DFT results

* CaLaAuSn in F-43m, neutral antisite gold on the lanthanum sublattice, periodic cell with 32 atoms: HSE calculated energy gap between occupied and unoccupied states 0.000 eV
* CaF2 in Fm-3m, substitutional ruthenium on the calcium site, 1/8 substitution: DFT-LDA (remark: doubtful: the cell's symmetry or starting geometry may have kept it from a lower structure) calculated energy gap between occupied and unoccupied states 0.000 eV
* Bi4Sb2S2Te7 in P1, substitutional tin on the bismuth site (site 3 of 4), 1/8 substitution: HSE06+D3(BJ) calculated energy gap between occupied and unoccupied states 0.000 eV
* alpha-PbO2, substitutional iron on the lead site, with 25% iron: HSE calculated energy gap between occupied and unoccupied states 0.768 eV, net spin magnetic moment per cell 2 μB, maximum spin magnetic moment on a single atom 1.926 μB